First-principles data

Task: estimate the DFT (PBEsol) result for an atomically thin sheet of ReS₄Ti (both in-plane lattice constants changed by +0.75%).
Answer: avg. NN distance rNN 2.377 Å, thickness between the outermost atoms 3.063 Å, minimum distance from Ti to its nearest neighbors 2.385 Å and first-shell Ti bond distance (max.) 2.457 Å

Q: What does DFT (PBE) give for YScInN3 in P3m1 (+3.6% shear strain between [11-20] and [0001])?
A: The avg. NN distance rNN is 2.298 Å, the minimum distance from N to its nearest neighbors is 2.255 Å and the first-shell N bond distance (max.) is 2.458 Å.

Task: estimate the DFT (PBEsol) result for ZrSn3S8 in R-3m (+3.6% uniaxial strain along [0001], other dimensions held).
Answer: avg. NN distance rNN 2.579 Å, minimum distance from Zr to its nearest neighbors 2.598 Å and first-shell Zr bond distance (max.) 2.598 Å

Task: estimate the DFT (PBEsol) result for O₂W in P4₂/mnm (in the MnO₂ lattice).
Answer: avg. NN distance rNN 1.819 Å and mean bond length between the W site and its 6 nearest neighbours 1.877 Å

Q: What does r2SCAN meta-GGA give for Cl₂Li₅PS₄ in Amm2 ((001) biaxial strain, ε∥ = +1%, ε⊥ = 0)?
A: The avg. NN distance rNN is 2.227 Å, the minimum distance from S to its nearest neighbors is 2.051 Å and the first-shell S bond distance (max.) is 2.053 Å.

Task: estimate the DFT (PBEsol) result for RbAuTe2 in P63/mmc (on the lattice of RbYTe2).
Answer: avg. NN distance rNN 3.134 Å and mean bond length between the Au site and its 6 nearest neighbours 2.900 Å

Q: What does DFT (PBE) give for Pb2FeNbO6 in P4/mmm (+2% uniaxial strain along [001], other dimensions held) (remark: not the ground state)?
A: The avg. NN distance rNN is 2.139 Å, the minimum distance from Fe to its nearest neighbors is 1.994 Å and the first-shell Fe bond distance (max.) is 2.175 Å.

Task: estimate the PBE+D3(BJ) result for 2H-WSe2 in P63/mmc (-4.5% uniaxial strain along [0001], other dimensions held).
Answer: avg. NN distance rNN 2.528 Å, minimum distance from W to its nearest neighbors 2.528 Å and first-shell W bond distance (max.) 2.528 Å